HSE06+D3(BJ) run on Zr2Pt2S2Te3Se3 (Cm) (remark: doubtful: it includes the strain energy of another functional's geometry) finished: enthalpy of mixing ΔH_mix from the Pm end members ZrPtSSe3 and ZrPtSTe3 = 23.48 meV per atom